crystal	space group	case	functional	remark	result
a single Ti adatom on Mo(110) under 3% of biaxial compression	-	-	DFT (PBEsol)	the same calculation in r2SCAN+rVV10 missed its lab check on metal adatoms	ΔE_ads from the free atom (negative = exothermic) -5.635 eV
amorphous In-Zn oxide (In:Zn = 1:2)	-	O atom (neighbours Zn at 1.94 Å (which has 5 O), In at 2.08 Å (6 O), In at 2.08 Å (5 O); 3.18 Å from the defect) at an O vacancy holding one H (charge -1; as H on metal; the missing O was bonded to 3 Zn; nearest metals Zn at 1.7 Å, Zn at 1.7 Å, Zn at 2.8 Å, Zn at 3.1 Å and In at 3.1 Å)	LAK ΔSCF on r2SCAN geometries	not checked against measurements; a learned potential made the glass; it may ionize in a larger cell; metals trap two of the electrons, and in HSE06 such forms are almost never as stable as charge +1; includes a lasting rearrangement of the glass; without the cell's charged background, about 0.2 eV higher per unit of positive charge	O 1s core-level binding energy shift relative to the O average in the defect-free film -0.60 eV
cubic Sc₂O₃	-	N atom occupying an O lattice site paired with the Sc vacancy (NO–VSc), charge +1, C1 symmetry, local vibrational mode: the 2nd highest of 2, an asymmetric O-N-O stretch	r2SCAN meta-GGA	-	fraction of the mode's kinetic energy localized on the defect's N atom 0.55; fraction of the mode's kinetic energy on one O atom 1.38 Å from the defect N atom 0.18; fraction of the mode's kinetic energy on one O atom 1.37 Å from the defect N atom 0.16; angle of the mode eigenvector to a ⟨110⟩ axis at the defect's nitrogen atom 3 deg
α-quartz GeO2	P3121	N on O's site, net spin 1 μB at charge 0 and 0 μB at charge -1	HISS	such barriers missed their lab check, and real ones can be far lower	classical barrier to electron trapping by the defect in charge state 0, from configuration-coordinate curves 0.36 eV; Marcus barrier for electron capture in charge state 0 0.37 eV; Eb,p (classical, CC diagram, q = -1 before capture) 2.38 eV; Marcus activation energy for hole capture by the defect in charge state -1 2.06 eV